First-principles data

| crystal | space group | system | functional | E_vac − E_CBM [eV] |
|---|---|---|---|---|
| LiAgCl2(110) | P4/mmm | film 8.0 angstroms in thickness | MS2 | 3.22 |